When an ordered monolayer of the thiol C6HF5S (R-SH → RS* + ½ H2, R = pentafluorophenyl) on adsorbate-free Cu(111) surface (packing density 2.6 molecules/nm², 1 per supercell) is calculated with rev-vdW-DF2 (remark: without the metal adatoms that real thiolates bind), the average number of bonds to the surface is 2 per molecule and the bond length ⟨r(S_mol–Cu_surf)⟩ is 2.30 Å.